PBEsol ΔSCF on r²SCAN+rVV10 geometries run on amorphous HfO2 with 6.7 F per nm², F atom (bonded to C; one of 6 alike) of intact adsorbed hexafluoroacetylacetone (enol), coverage 0.84 per nm² (remark: not checked against measurements; one small patch, and a learned potential made the glass; the surface is metastable, as it has a lower form; a bond of the surface opens) finished: ΔEB(F 1s) vs. F bonded to C in gas-phase Hhfac, mean of 6 alike atoms = -0.92 eV
r²SCAN+rVV10//rev-vdW-DF2 run on the reaction RhCl(CO)2* → RhCl(CO)* + CO* on Rh(211) precovered with 7.5 CO per nm², 1.07 nm² cell (remark: the same calculation in rev-vdW-DF2 missed its lab check on clean surfaces' barriers; the saddle has no imaginary mode on a rigid slab; any barrier to entering the layer is left out; the saddle is mainly another motion than the bond's breaking; the slab's lower magnetic state isn't used) finished: ETS relative to the gas-phase reactant = -3.94 eV